{"formula": "sodium strontium iron fluoride NaSrFeF₆", "sg": "P2₁2₁2₁, no. 19", "xc": "r2SCAN+U", "ΔEf [eV atom⁻¹]": -3.28}
{"formula": "strontium lead oxide Sr₂PbO₄", "sg": "Pbam, no. 55", "xc": "r2SCAN", "electron effective mass [m_e]": 0.41}
{"formula": "Zn3SeS2", "sg": "Cc", "xc": "G₀W₀@r2SCAN", "calculated smallest vertical QP gap minus fundamental QP gap (G₀W₀ without e–h interaction) [eV]": 0.00}
{"formula": "LuGa(BO₃)₂(101̄4)", "sg": "R3̄, no. 148", "xc": "the study of adsorption in HSE06+D4 (starting from r2SCAN's structures)", "E_ads of NH₃ (HSE06+D4) [eV]": -1.39}
{"formula": "Co₃Sn₄ intermetallic", "sg": "C2/m, no. 12", "xc": "r2SCAN", "calculated density [g/cm3]": 8.61, "energy relative to the most stable decomposition products [meV/atom]": 73, "cohesive energy [eV atom⁻¹]": 3.78, "electronic DOS g(EF) [per eV per atom]": 0.48}
{"formula": "indium titanium oxide In₂Ti₂O₇", "sg": "Fd3̄m, no. 227", "xc": "HSE06", "calculated direct band gap [eV]": 2.28, "calculated Eg (with SOC) [eV]": 2.06}
{"formula": "calcium bismuth tantalum oxide Ca₈BiTa₁₁O₃₈", "sg": "P2, no. 3", "case": "(102̄) face", "xc": "r2SCAN", "specific surface energy [J/m2]": 1.02}
{"formula": "strontium magnesium fluoride SrMg₂F₆", "sg": "P3̄1m, no. 162", "xc": "r2SCAN", "ΔEf [eV atom⁻¹]": -3.95}
{"formula": "Cu₂Au intermetallic", "sg": "P3̄m1, no. 164", "case": "(011̄1) face, slab: large", "xc": "r2SCAN", "fluorine adsorption energy calculated with the r²SCAN functional [eV]": -0.298}
{"formula": "indium aluminum antimonide In₃AlSb₄", "sg": "P4̄3m, no. 215", "xc": "r2SCAN+rVV10", "ΔEf [eV atom⁻¹]": -0.20}
{"formula": "SrIr2Al9", "sg": "I41/amd", "xc": "r2SCAN", "signed spin polarisation of the current (majority +, minority −) [%]": 0.00, "ωp,min over all directions [eV]": 1.93, "largest principal value of the plasma frequency tensor [eV]": 3.70, "ρλ product [10⁻¹⁶ Ω m²]": 24.9, "(ρλ)_min (best transport axis) [10⁻¹⁶ Ω m²]": 13.4, "resistivity scaling figure of merit ρ0 × λ (worst axis) [10⁻¹⁶ Ω m²]": 43.7}
{"formula": "calcium palladium germanide Ca₂Pd₃Ge", "sg": "R3̄m, no. 166", "case": "(101̄1) face", "xc": "r2SCAN", "molecular N₂ adsorption energy (DFT, r2SCAN) [eV]": -0.81}
{"formula": "barium yttrium aluminum oxide Ba₆Y₂Al₄O₁₅", "sg": "P2/c, no. 13", "case": "(013) face", "xc": "the study of adsorption in HSE06+D4 (starting from r2SCAN's structures)", "energy change on fluorine adsorption using the HSE06 hybrid functional with Grimme's D4 dispersion [eV]": -0.955}
{"formula": "Pd3Hg", "sg": "I4/mmm", "xc": "r2SCAN", "G-modulus [GPa]": 41, "Young's modulus E [GPa]": 113}
{"formula": "thallium copper tin telluride Tl₂Cu₂SnTe₄", "sg": "Ibam, no. 72", "xc": "r2SCAN", "volume per atom [Å3/atom]": 30.9}
{"formula": "Na₂Mn₂C₁₂O₁₂·2H₂O", "sg": "P2₁/c, no. 14", "xc": "r2SCAN", "ΔEf [eV atom⁻¹]": -1.09}
{"formula": "calcite-type InBO₃", "xc": "derived from HSE06, and from the study of self-trapping (r2SCAN+rVV10, with the carrier's self-interaction removed), with any spin-orbit correction", "calculated energy gap, corrected for any spin-orbit coupling, minus the depth of the self-trapped hole (STH) state measured from the VBM [eV]": 3.38}
{"formula": "wurtzstannite Cu₂ZnSnS₄", "xc": "r2SCANh", "calculated band gap [eV]": 1.13}
{"formula": "zinc oxide ZnO", "expt.": "formation enthalpy -83.17 kcal/mol (powder, 298 K, inactive, BET 0.5 m2/g)", "xc": "r2SCANh", "ΔEf [eV atom⁻¹]": -1.67}
{"formula": "scandium indium oxide Sc₄In₂O₉", "sg": "P3̄c1, no. 165", "xc": "an optimally tuned hybrid with spin-orbit coupling", "calculated band gap [eV]": 6.03}
{"formula": "magnesium zinc oxide MgZn₃O₄", "sg": "Cm, no. 8", "case": "neutral zinc vacancy defect", "xc": "r2SCAN", "change in net magnetic moment per vacancy [Bohr magnetons]": 2}
{"formula": "MgHf₂Pt₂ intermetallic", "sg": "P4/mbm, no. 127", "case": "(211) face", "xc": "r2SCAN", "work function Φ [eV]": 3.93}
{"formula": "delta′-LiAl₃(111)", "xc": "r2SCAN", "work function Φ [eV]": 3.99}
{"formula": "vanadium germanide V₅Ge₃", "sg": "I4/mcm, no. 140", "case": "(111) face", "xc": "r2SCAN+rVV10", "work function Φ [eV]": 4.38}
{"formula": "TaSn intermetallic", "sg": "Immm, no. 71", "xc": "r2SCAN", "net magnetization [μB per atom]": 0.00}
{"formula": "Fe₇Co intermetallic", "sg": "Im3̄m, no. 229", "case": "boron interstitial", "xc": "r2SCAN", "binding energy of a single interstitial B atom [eV]": -0.90, "change in cell volume induced by one extra boron atom [Å3]": 6.7, "change in total magnetization of the cell upon insertion of one B atom [Bohr magnetons]": -1.47}
{"formula": "SiF₄", "sg": "I4̄3m, no. 217", "expt.": "density 2.12 g/cm³ (cubic)", "xc": "HSE06+D3", "calculated direct band gap [eV]": 10.91, "calculated density [g/cm3]": 2.17}
{"formula": "pyrite-type PtBi2", "sg": "Pa-3", "case": "(210) surface", "xc": "r2SCAN", "work function Φ [eV]": 4.35}
{"formula": "Sr2YTaO6", "sg": "P21/c", "case": "(001) surface", "xc": "r2SCAN", "specific surface energy [J/m2]": 1.21}
{"formula": "BaTl₈ intermetallic", "sg": "I4/mmm, no. 139", "case": "(100) face", "xc": "r2SCAN+rVV10", "specific surface energy [J/m2]": 0.53}
{"formula": "Rh", "xc": "r2SCAN", "net magnetization [μB per atom]": 0.00}
{"formula": "iron gallium germanide Fe₅Ga₃Ge₂", "sg": "C2/m, no. 12", "case": "(110) face", "xc": "r2SCAN", "work function Φ [eV]": 4.38}